Computed values

Within r²SCAN, monoclinic ZnSr2GeN (space group No. 11) (remark: without LO-TO splitting) is found to have a top optical phonon of 577 cm-1. monoclinic Ru7Co3 (space group No. 12) was studied in PET-OMat-S (machine-learned potential) (remark: without LO-TO splitting), where its top optical phonon equals 221 cm-1. Within PBEsol, trigonal Mg2Cr4CAs (space group No. 164) (remark: without LO-TO splitting) is found to have a top optical phonon of 730 cm-1. vacancy-ordered double perovskite TiCs2I6 was studied in r²SCAN (remark: without LO-TO splitting), where its top optical phonon equals 198 cm-1. CsCl-type BiU was studied in PBEsol (remark: without LO-TO splitting), where its top optical phonon equals 106 cm-1. Within MACE-MPA-0 (machine-learned potential), monoclinic AlGa2PS3 (space group No. 8) (remark: without LO-TO splitting) is found to have a top optical phonon of 466 cm-1. Within HSE06, Lu4NO3 (space group Pm-3m) (remark: without LO-TO splitting) is found to have a top optical phonon of 439 cm-1. Within PBEsol, tetragonal CdLiRbSe2 (space group No. 119) (remark: without LO-TO splitting) is found to have a top optical phonon of 314 cm-1. tetragonal Pb4VTaNb2Sb4 (space group No. 107) was studied in PET-OMat-S (machine-learned potential) (remark: without LO-TO splitting), where its top optical phonon equals 210 cm-1. Within PET-MAD-S 1.6 (machine-learned potential), K4AuI2Cl (space group P-1) (remark: without LO-TO splitting) is found to have a top optical phonon of 152 cm-1. Ba2Ag4InSi3 (space group P-4m2) was studied in PET-OMAD-S (machine-learned potential) (remark: without LO-TO splitting), where its top optical phonon equals 252 cm-1. antiperovskite Ba3SnO (space group Pm-3m) (-3% uniaxial strain along [001]) was studied in PBEsol (remark: without LO-TO splitting), where its top optical phonon equals 220 cm-1. hexagonal HfPo (space group No. 194) was studied in rev-vdW-DF2 (remark: without LO-TO splitting), where its top optical phonon equals 135 cm-1. C4H12Br4FeP (space group F-43m) (-1% biaxial strain in the (001) plane) was studied in rVV10 (remark: without LO-TO splitting), where its top optical phonon equals 3048 cm-1. TiMnCo6 (space group P4/mmm) was studied in MACE-MPA-0 (machine-learned potential) (remark: without LO-TO splitting), where its top optical phonon equals 249 cm-1. Within PET-OMAD-S+D3(BJ) (machine-learned potential), orthorhombic GaScYN3 (space group No. 44) (remark: without LO-TO splitting) is found to have a top optical phonon of 596 cm-1. Within HSE06, cubic In4Ir (space group No. 229) (remark: without LO-TO splitting) is found to have a top optical phonon of 217 cm-1. Within PBEsol, tetragonal ZnRu5Hf4 (space group No. 123) (remark: without LO-TO splitting) is found to have a top optical phonon of 225 cm-1. hexagonal AlBa6SbP (space group No. 174) was studied in PET-OMat-S (machine-learned potential) (remark: without LO-TO splitting), where its top optical phonon equals 179 cm-1. Within EAM (force field), orthorhombic Al5Au3 (space group No. 47) (remark: without LO-TO splitting) is found to have a top optical phonon of 254 cm-1. cubic SnZn3S4 (space group No. 221) was studied in PET-MAD-S 1.6 (machine-learned potential) (remark: without LO-TO splitting), where its top optical phonon equals 254 cm-1. Within SevenNet-l3i5 (machine-learned potential), rhombohedral Zn4Pt3 (space group No. 166) (remark: without LO-TO splitting) is found to have a top optical phonon of 209 cm-1. tetragonal PbHg2SiP4 (space group No. 82) was studied in PBEsol (remark: without LO-TO splitting), where its top optical phonon equals 438 cm-1. orthorhombic Sc5PBi4 (space group No. 71) was studied in PET-OMat-S (machine-learned potential) (remark: without LO-TO splitting), where its top optical phonon equals 275 cm-1.